Computed values

orthorhombic AlNb$_2$Mo in Immm
functional: rMS-RPBEl
density of states N(E) averaged over approximately E$_F$ ± 0.2 eV: 0.815 states/eV per atom
average electron speed at the Fermi level: 3.079 10⁵ m/s